| crystal | space group | case | lab value | functional | remark | result |
|---|---|---|---|---|---|---|
| Mg4STe3 | Pmn21 | Se substituting for S, 1 in 4 | - | r2SCANh | - | calculated largest E_g near the Fermi energy 3.557 eV; calculated E_LUMO − E_HOMO 3.557 eV |
| rutile (titania) | - | Sr on the Ti site, 1 out of 16 | undoped TiO2 (rutile, P42/mnm): band gap = 3.0 eV | EV93 | - | calculated largest E_g near the Fermi energy 2.019 eV; calculated E_LUMO − E_HOMO 0.000 eV |
| rhombohedral barium bismuth oxide (BaBiO₃) | R3 | Se on the Bi site (site 2 of 2), 1 out of 8 | - | DFT-r2SCAN | doubtful | calculated largest E_g near the Fermi energy 1.321 eV |
| rhombohedral FrNa₂Cu₃P₂ | R3̄m | - | - | DSH | - | calculated largest E_g near the Fermi energy 1.705 eV; calculated E_LUMO − E_HOMO 1.705 eV |